First-principles data

formula	symmetry	case	functional	result
Nb₂VHfN₂	Amm2	-	PBEsol+DMFT	maximum dynamically screened moment of a d shell in the paramagnetic state 0.310 Bohr magnetons; largest unscreened (instantaneous) d-shell local moment 1.825 Bohr magnetons; quasiparticle mass enhancement factor m*/mb 1.216
Ti₃Se₄	P6₃/m	-	PBEsol+DMFT	maximum dynamically screened moment of a d shell in the paramagnetic state 0.162 Bohr magnetons; largest unscreened (instantaneous) d-shell local moment 1.599 Bohr magnetons; quasiparticle mass enhancement factor m*/mb 1.247
K2LiTiCl6	P-3m1	-	PBEsol+DMFT	maximum dynamically screened moment of a d shell in the paramagnetic state 0.990 Bohr magnetons; largest unscreened (instantaneous) d-shell local moment 1.390 Bohr magnetons
Ti₂HfSe₆	C2/m	-	PBEsol+DMFT	maximum dynamically screened moment of a d shell in the paramagnetic state 0.000 Bohr magnetons; largest unscreened (instantaneous) d-shell local moment 1.473 Bohr magnetons; quasiparticle mass enhancement factor m*/mb 1.113
Mo3InO9	P6mm	+3.6% uniaxial strain along [0001]	PBEsol+DMFT	maximum dynamically screened moment of a d shell in the paramagnetic state 0.291 Bohr magnetons; largest unscreened (instantaneous) d-shell local moment 1.574 Bohr magnetons; quasiparticle mass enhancement factor m*/mb 1.383
PdZr₂Si₂	Immm	+1% uniaxial strain along [010]	PBEsol+DMFT	maximum dynamically screened moment of a d shell in the paramagnetic state 0.013 Bohr magnetons; largest unscreened (instantaneous) d-shell local moment 0.795 Bohr magnetons; quasiparticle mass enhancement factor m*/mb 1.006
Cr₂TaTiN₄	Pmm2	at 4.5 GPa	PBEsol+DMFT	maximum dynamically screened moment of a d shell in the paramagnetic state 1.945 Bohr magnetons; largest unscreened (instantaneous) d-shell local moment 2.508 Bohr magnetons
Ru5Ni2Ge4	P3m1	-	PBEsol+DMFT	maximum dynamically screened moment of a d shell in the paramagnetic state 0.440 Bohr magnetons; largest unscreened (instantaneous) d-shell local moment 1.631 Bohr magnetons; quasiparticle mass enhancement factor m*/mb 1.365